Computed values

| crystal | space group | system | functional | remark | result |
|---|---|---|---|---|---|
| magnesium iron hydride (Mg2FeH6) | Fm-3m | - | PBEsol | - | median energy of optical transitions 6.546 eV |
| lithium barium orthosilicate (Li2BaSiO4) | I-42m | ε_biax = -1% in the (100) plane | PBEsol | - | median energy of optical transitions 10.44 eV; elastic strain energy 1.261 meV per atom; avg. in-plane stress (+ = tension) -1.455 GPa |
| Zn8S5Se2Te | P3m1 | ε_biax = +1.5% in the (0001) plane | r2SCAN | - | median energy of optical transitions 6.102 eV; elastic strain energy 3.919 meV per atom; avg. in-plane stress (+ = tension) 2.038 GPa |
| ZnN6 | C2 | external pressure of 6 GPa | PBEsol | - | median energy of optical transitions 5.654 eV |
| carbon dioxide (CO2) | R-3c | external pressure of 1 GPa | r²SCAN+D3(BJ) | - | median energy of optical transitions 9.927 eV |
| silicon diselenide (SiSe2) | Ibam | external pressure of 6 GPa | DSH | - | median energy of optical transitions 7.075 eV |
| MgCdTe2 | Amm2 | +1% strain applied along the [010] axis | PBEsol | - | median energy of optical transitions 4.403 eV; elastic strain energy 0.205 meV per atom; tension-positive uniaxial stress 0.234 GPa |
| SrAl2O4 | P21 | -1% biaxial strain in the (010) plane | r2SCAN | - | median energy of optical transitions 11.86 eV; elastic strain energy 1.581 meV per atom; avg. in-plane stress (+ = tension) -1.621 GPa |
| TlTeS | P21/c | - | MVS | doubtful: so small a gap may close between the k-points | median energy of optical transitions 3.357 eV |
| Th4N2Bi2SO | C222 | - | r2SCAN | - | median energy of optical transitions 2.937 eV |
| 4H-tin disulfide | - | uniaxial [11-20] strain of +2%, laterally clamped | r²SCAN+D3(BJ) | - | median energy of optical transitions 5.788 eV; elastic strain energy 3.569 meV per atom; tension-positive uniaxial stress 2.514 GPa |
| Hf2N2Se | P63/mmc | - | r2SCAN | - | median energy of optical transitions 6.044 eV |